We ran r2SCAN on a (130) slab of Ba4LaO5 (I4) and found that its surface formation energy is 0.41 J m⁻². We ran r2SCAN on a (110) slab of Ir2Mn (Cmcm) and found that its vacuum work function is 4.34 eV.